DFT results

HgAl7Cr7TaSb8O48 in C2 / r²SCAN+U / bulk modulus 225 GPa
B2KNi2 in Cmcm / r²SCAN / net moment 0.0 μB/atom
IrRh2S4 in P-1, spin-paired calculation / r²SCAN+rVV10 / density 7.86 g/cm³ / cohesive energy 4.99 eV/atom / states at Fermi level 0.387 per eV per atom
IrNi5Te4 in Pm, (001) surface, slab: large / r²SCAN / adsorption energy of H by r2SCAN -0.48 eV / adsorption energy of S by r2SCAN -0.04 eV / adsorption energy of H less that of S by r2SCAN -0.44 eV
F6TbY in P321 / r²SCAN / density 6.52 g/cm³ / energy above competing phases 24 meV/atom
CHfInNOSc3Sr in Cmcm, (010) surface / r²SCAN / surface energy 0.4 J/m2
ordered TiGe0.5Si1.5 in C2 / r²SCAN / mean energy of a set of vacancies 2.23 eV
Cs8HO3 in R-3m / r²SCAN+rVV10 / density 3.41 g/cm³ / energy above competing phases 29 meV/atom / cohesive energy 2.38 eV/atom / states at Fermi level 0.10 per eV per atom
Cu2LiPS4 in Pmn21 / HSE06 / volume 18 Å³/atom
CeHfN2 in R-3m / r²SCAN / shear modulus 137 GPa / Young's modulus 334 GPa
K3Cu3Sb2 in R-3m / r²SCAN / volume 28 Å³/atom
Ti3H in P-3m1 / r²SCAN (remark: the magnetic order is undecided) / largest atomic moment 0.32 μB / magnetisation 0.00 T / size of the spin polarisation at Fermi level 0.00 % / lead of parallel spins over the best other order -4 meV per magnetic atom